hexagonal gallium(III) nitride, defect pair of a H interstitial defect and an As dopant on a N site, net magnetization 1 μB (q = 0), 0 μB (q = -1), metastable geometry for q = 0 by HSE06 (remark: one charge is never the lowest (negative U); such values missed their lab check) → Franck–Condon relaxation energy in charge state 0 after a vertical transition from charge state -1 0.53 eV, Huang–Rhys factor in charge state 0, starting from the geometry of charge state -1 13, 1D effective phonon energy ħΩ, charge 0, 0/-1 CCD 34 meV, Franck–Condon relaxation energy in charge state -1 after a vertical transition from charge state 0 0.88 eV, Huang–Rhys factor in charge state -1, starting from the geometry of charge state 0 18, 1D effective phonon energy ħΩ, charge -1, 0/-1 CCD 45 meV
4H-silicon carbide, Cl dopant on a C site, hexagonal C site, spin moment 0 μB in charge state +3 and 1 μB in charge state +2, metastable in charge state +3 by HSE06 (remark: such values missed their lab check) → Franck–Condon relaxation energy in charge state +3 after a vertical transition from charge state +2 0.61 eV, Huang–Rhys factor in charge state +3, starting from the geometry of charge state +2 11, 1D effective phonon energy ħΩ, charge +3, +3/+2 CCD 50 meV, Franck–Condon relaxation energy in charge state +2 after a vertical transition from charge state +3 0.32 eV, Huang–Rhys factor in charge state +2, starting from the geometry of charge state +3 5.9, 1D effective phonon energy ħΩ, charge +2, +3/+2 CCD 45 meV
monoclinic HfO2 (P21/c), vacancy of O, on the O site with 4 Hf neighbours at a mean 2.20 Å, net spin 0 μB at charge 0 and 1 μB at charge -1 by r²SCAN (remark: from an extrapolated curve; such values missed their lab check) → Franck–Condon relaxation energy in charge state -1 after a vertical transition from charge state 0 0.63 eV, Huang–Rhys factor in charge state -1, starting from the geometry of charge state 0 17
α-quartz silicon dioxide (P3221), Pt dopant on a Si site, spin-polarized, total moment 1 μB at charge state -3 and 0 μB at charge state -4 by HISS (remark: one charge is never the lowest (negative U); an unsure charge correction; such values missed their lab check) → Franck–Condon relaxation energy in charge state -3 after a vertical transition from charge state -4 1.53 eV, Franck–Condon relaxation energy in charge state -4 after a vertical transition from charge state -3 1.41 eV
β-silicon nitride, Rh interstitial defect, spin-polarized, total moment 1 μB at charge state 0 and 0 μB at charge state -1 by HISS (remark: such values missed their lab check) → Franck–Condon relaxation energy in charge state 0 after a vertical transition from charge state -1 1.09 eV, Huang–Rhys factor in charge state 0, starting from the geometry of charge state -1 50, 1D effective phonon energy ħΩ, charge 0, 0/-1 CCD 18 meV, Franck–Condon relaxation energy in charge state -1 after a vertical transition from charge state 0 1.27 eV, Huang–Rhys factor in charge state -1, starting from the geometry of charge state 0 51, 1D effective phonon energy ħΩ, charge -1, 0/-1 CCD 22 meV
silicon-I, defect pair of a Cl interstitial defect and a substitutional S atom, spin-polarized, total moment 0 μB at charge state +1 and 1 μB at charge state 0 by r²SCAN (remark: it has rearranged away from the named sites; such values missed their lab check) → Franck–Condon relaxation energy in charge state +1 after a vertical transition from charge state 0 0.40 eV
IGZO (InGaZnO4) (P2/m), Se dopant on an O site, ordered-cation cell, O site, neighbours 2 Ga + 2 Zn, d_avg = 2.03 Å, M = 1 μB (q = +1), M = 0 μB (q = 0), metastable at q = 0 by DD-r2SCAN (remark: one charge is never the lowest (negative U); such values missed their lab check) → Franck–Condon relaxation energy in charge state +1 after a vertical transition from charge state 0 0.76 eV, Huang–Rhys factor in charge state +1, starting from the geometry of charge state 0 25, 1D effective phonon energy ħΩ, charge +1, +1/0 CCD 24 meV, Franck–Condon relaxation energy in charge state 0 after a vertical transition from charge state +1 0.86 eV, Huang–Rhys factor in charge state 0, starting from the geometry of charge state +1 28, 1D effective phonon energy ħΩ, charge 0, +1/0 CCD 25 meV